Relaxed structures from a DFT study of Mg on Ga's site next to O on As's site in GaAs (F-43m)

They can include metastable forms, forms that only their symmetry keeps from distorting, and reference structures, such as a clean host or a free molecule. Many lattices were held, and may come from another functional. Learned potentials proposed many of the starting structures, and made any amorphous part.

A supercell with the defect (31 As, 31 Ga, 1 Mg and 1 O atoms), relaxed in r2SCAN:
64
Lattice="0 0 -11.3358 11.3362 0 0 0 -11.3362 0" pbc="T T T"
Ga 5.71 -11.31 -11.309
Ga 2.85 -8.491 -11.267
Ga 5.65 -5.635 -11.335
Ga 8.488 -2.802 -11.295
As 1.423 -4.128 -10.014
As 9.976 -1.401 -9.998
As 1.426 -9.931 -9.946
As 7.126 -9.901 -9.899
As 9.947 -7.079 -9.923
As 4.267 -7.047 -9.902
As 7.072 -4.243 -9.917
As 4.241 -1.359 -9.927
Ga 2.836 -11.262 -8.497
Ga 0.034 -8.523 -8.527
Ga 5.68 -8.489 -8.492
Ga 8.504 -5.671 -8.52
Ga 2.825 -5.601 -8.541
Ga 5.644 -2.817 -8.519
Ga 11.289 -2.815 -8.535
Ga 8.559 -0.024 -8.537
As 4.266 -9.906 -7.053
As 9.942 -9.924 -7.088
As 1.44 -7.092 -7.093
As 7.096 -7.079 -7.081
As 9.929 -4.263 -7.098
As 4.239 -4.226 -7.08
As 1.41 -1.403 -7.12
As 7.065 -1.394 -7.099
Ga 0.039 -11.325 -5.669
Ga 8.501 -8.519 -5.678
Ga 5.652 -5.673 -5.681
Ga 11.316 -5.708 -5.7
Ga 8.474 -2.852 -5.713
Ga 2.815 -2.794 -5.688
Ga 5.64 -11.334 -5.632
Ga 2.832 -8.539 -5.606
As 9.929 -7.112 -4.257
As 1.441 -4.283 -4.277
As 7.089 -4.27 -4.265
As 9.873 -1.367 -4.281
As 7.071 -9.92 -4.248
As 4.245 -7.079 -4.231
As 4.211 -1.438 -4.191
As 1.441 -10.015 -4.135
Ga 11.066 -3.085 -3.097
Ga 8.476 -5.719 -2.854
Ga 8.49 -11.278 -2.792
Ga 5.648 -8.518 -2.823
Ga 11.3 -8.543 -2.817
Ga 2.824 -5.685 -2.796
Ga 5.69 -2.846 -2.848
Ga 2.806 -0.17 -2.593
As 9.991 -9.996 -1.384
As 4.247 -9.928 -1.364
As 1.423 -7.122 -1.409
As 7.074 -7.105 -1.392
As 9.883 -4.284 -1.38
As 4.219 -4.195 -1.435
As 7.084 -1.416 -1.418
O 1.864 -1.282 -1.267
Mg 0.413 -0.302 -0.282
Ga 2.809 -2.606 -0.162
Ga 8.569 -8.536 -0.018
Ga 0.048 -5.671 -0.003

A supercell with the defect (31 As, 31 Ga, 1 Mg and 1 O atoms), relaxed in HSE06:
64
Lattice="0 0 -11.3358 11.3362 0 0 0 -11.3362 0" pbc="T T T"
Ga 5.709 -11.309 -11.307
Ga 2.849 -8.492 -11.269
Ga 5.653 -5.634 -11.334
Ga 8.49 -2.796 -11.292
As 1.428 -4.126 -10.017
As 9.981 -1.395 -9.998
As 1.426 -9.932 -9.946
As 7.125 -9.899 -9.898
As 9.946 -7.076 -9.923
As 4.268 -7.048 -9.904
As 7.074 -4.241 -9.917
As 4.24 -1.36 -9.927
Ga 2.836 -11.264 -8.496
Ga 0.033 -8.524 -8.528
Ga 5.678 -8.49 -8.491
Ga 8.503 -5.67 -8.517
Ga 2.825 -5.604 -8.543
Ga 5.643 -2.819 -8.519
Ga 11.29 -2.817 -8.537
Ga 8.56 -0.021 -8.537
As 4.266 -9.907 -7.052
As 9.941 -9.922 -7.085
As 1.441 -7.095 -7.097
As 7.094 -7.079 -7.08
As 9.929 -4.261 -7.097
As 4.238 -4.228 -7.081
As 1.41 -1.405 -7.121
As 7.064 -1.393 -7.102
Ga 0.042 -11.326 -5.67
Ga 8.501 -8.517 -5.674
Ga 5.652 -5.672 -5.678
Ga 11.32 -5.71 -5.703
Ga 2.817 -2.793 -5.688
Ga 8.471 -2.849 -5.716
Ga 5.643 -11.334 -5.631
Ga 2.831 -8.541 -5.607
As 9.929 -7.109 -4.255
As 1.443 -4.286 -4.28
As 7.088 -4.267 -4.264
As 9.867 -1.364 -4.287
As 7.074 -9.92 -4.244
As 4.243 -7.079 -4.231
As 4.212 -1.436 -4.192
As 1.442 -10.017 -4.132
Ga 11.049 -3.099 -3.114
Ga 8.474 -5.717 -2.85
Ga 8.492 -11.28 -2.786
Ga 5.647 -8.519 -2.823
Ga 11.299 -8.545 -2.817
Ga 2.825 -5.685 -2.792
Ga 5.689 -2.846 -2.846
Ga 2.805 -0.174 -2.59
As 9.995 -9.998 -1.38
As 4.245 -9.928 -1.365
As 1.42 -7.121 -1.409
As 7.073 -7.106 -1.392
As 9.879 -4.283 -1.378
As 4.219 -4.194 -1.432
As 7.083 -1.416 -1.416
O 1.872 -1.284 -1.272
Mg 0.421 -0.303 -0.282
Ga 2.809 -2.6 -0.167
Ga 8.569 -8.537 -0.017
Ga 0.048 -5.669 -0.001

A supercell with the defect (31 As, 31 Ga, 1 Mg and 1 O atoms), relaxed in PBEsol:
64
Lattice="0 0 -11.3358 11.3362 0 0 0 -11.3362 0" pbc="T T T"
Ga 5.712 -11.311 -11.31
Ga 2.847 -8.494 -11.265
Ga 5.654 -5.638 -11.333
Ga 8.488 -2.802 -11.29
As 1.407 -9.932 -9.954
As 1.426 -4.123 -10.019
As 9.976 -1.391 -10.001
As 7.125 -9.899 -9.897
As 9.945 -7.071 -9.921
As 4.267 -7.049 -9.903
As 7.07 -4.242 -9.914
As 4.238 -1.355 -9.928
Ga 2.829 -11.256 -8.502
Ga 0.029 -8.518 -8.525
Ga 5.677 -8.49 -8.491
Ga 8.503 -5.667 -8.514
Ga 2.825 -5.6 -8.544
Ga 5.641 -2.816 -8.519
Ga 11.287 -2.815 -8.538
Ga 8.557 -0.02 -8.533
As 4.263 -9.908 -7.054
As 9.939 -9.92 -7.085
As 1.442 -7.092 -7.096
As 7.095 -7.079 -7.081
As 9.931 -4.261 -7.096
As 4.239 -4.226 -7.08
As 1.408 -1.402 -7.126
As 7.063 -1.39 -7.101
Ga 0.044 -11.321 -5.671
Ga 8.499 -8.515 -5.673
Ga 5.653 -5.671 -5.68
Ga 11.317 -5.708 -5.698
Ga 2.812 -2.794 -5.69
Ga 8.477 -2.848 -5.713
Ga 5.638 -11.334 -5.631
Ga 2.832 -8.541 -5.605
As 9.931 -7.113 -4.252
As 1.443 -4.285 -4.278
As 7.094 -4.27 -4.265
As 9.868 -1.355 -4.286
As 7.07 -9.92 -4.247
As 4.245 -7.076 -4.232
As 4.215 -1.443 -4.195
As 1.446 -10.017 -4.13
Ga 11.064 -3.077 -3.099
Ga 8.489 -11.275 -2.787
Ga 11.297 -8.55 -2.815
Ga 5.646 -8.517 -2.824
Ga 2.823 -5.687 -2.793
Ga 8.48 -5.715 -2.85
Ga 5.694 -2.849 -2.847
Ga 2.812 -0.18 -2.594
As 9.994 -10.002 -1.369
As 4.245 -9.928 -1.363
As 1.421 -7.127 -1.41
As 7.076 -7.107 -1.391
As 9.882 -4.281 -1.375
As 4.224 -4.2 -1.434
As 7.085 -1.417 -1.417
O 1.871 -1.302 -1.286
Mg 0.424 -0.325 -0.297
Ga 2.816 -2.608 -0.169
Ga 8.569 -8.533 -0.013
Ga 0.052 -5.67 -0.003

A supercell with the defect (31 As, 31 Ga, 1 Mg and 1 O atoms), relaxed in RPBE:
64
Lattice="0 0 -11.3358 11.3362 0 0 0 -11.3362 0" pbc="T T T"
Ga 5.705 -11.313 -11.316
Ga 2.838 -8.504 -11.266
Ga 5.658 -5.642 -11.334
Ga 8.49 -2.795 -11.282
As 1.386 -9.952 -9.974
As 1.421 -4.129 -10.012
As 9.984 -1.374 -10.007
As 7.117 -9.899 -9.899
As 4.263 -7.054 -9.905
As 9.942 -7.07 -9.917
As 7.073 -4.243 -9.911
As 4.221 -1.362 -9.944
Ga 2.82 -11.256 -8.512
Ga 0.028 -8.523 -8.53
Ga 5.674 -8.489 -8.49
Ga 8.504 -5.663 -8.506
Ga 2.822 -5.603 -8.545
Ga 5.635 -2.814 -8.526
Ga 11.281 -2.809 -8.539
Ga 8.557 -0.017 -8.535
As 4.261 -9.912 -7.059
As 9.936 -9.916 -7.084
As 1.442 -7.093 -7.096
As 7.095 -7.08 -7.077
As 9.936 -4.256 -7.087
As 4.24 -4.228 -7.084
As 1.408 -1.403 -7.127
As 7.069 -1.393 -7.101
Ga 0.042 -11.319 -5.674
Ga 8.502 -8.511 -5.666
Ga 5.658 -5.666 -5.68
Ga 11.329 -5.698 -5.687
Ga 2.819 -2.792 -5.694
Ga 8.49 -2.838 -5.697
Ga 5.646 -11.332 -5.635
Ga 2.833 -8.539 -5.609
As 1.457 -4.273 -4.267
As 7.101 -4.266 -4.262
As 9.888 -1.349 -4.265
As 7.076 -9.92 -4.24
As 4.25 -7.076 -4.237
As 9.936 -7.106 -4.247
As 4.22 -1.439 -4.201
As 1.441 -10.01 -4.138
Ga 11.141 -3.015 -3.032
Ga 8.499 -11.27 -2.776
Ga 11.294 -8.551 -2.808
Ga 5.641 -8.521 -2.822
Ga 2.829 -5.691 -2.795
Ga 8.494 -5.701 -2.841
Ga 5.695 -2.847 -2.848
Ga 2.787 -0.185 -2.624
As 4.227 -9.941 -1.372
As 1.422 -7.127 -1.411
As 7.082 -7.108 -1.393
As 9.898 -4.262 -1.365
As 4.228 -4.207 -1.434
O 1.789 -1.365 -1.35
As 7.086 -1.417 -1.417
As 10.009 -10.011 -1.348
Mg 0.407 -0.344 -0.309
Ga 2.793 -2.634 -0.179
Ga 8.57 -8.535 -0.01
Ga 0.049 -5.674 0
